{"compound": "TiMoCr2C2", "space_group": "P4mm, tetragonal", "method": "PBEsol", "volume [Å3/atom]": 10.6}
{"compound": "MgZn7O8", "space_group": "Pm, monoclinic", "method": "PET-OMat-S (machine-learned potential)", "volume [Å3/atom]": 12.4}
{"compound": "CSiO4", "space_group": "F-43m, cubic", "method": "r2SCAN", "volume [Å3/atom]": 13.3}
{"compound": "Al2AsPO8", "space_group": "I-4", "system": "-1.2% biaxial strain in the (001) plane", "method": "PET-MAD-S 1.6 (machine-learned potential)", "volume [Å3/atom]": 15.6}
{"compound": "Nb2S5", "space_group": "C2/m", "method": "SevenNet-l3i5 (machine-learned potential)", "volume [Å3/atom]": 26.4}
{"compound": "Fe3CoMnNi", "space_group": "P4mm, tetragonal", "method": "LDA", "volume [Å3/atom]": 9.9}
{"compound": "Mg5Au", "space_group": "R32, rhombohedral", "method": "PW91", "volume [Å3/atom]": 20.4}
{"compound": "LiSr2Ge3", "space_group": "Pnnm, orthorhombic", "system": "uniaxial strain ε = -2% along [010]", "method": "PBEsol", "volume [Å3/atom]": 24.2}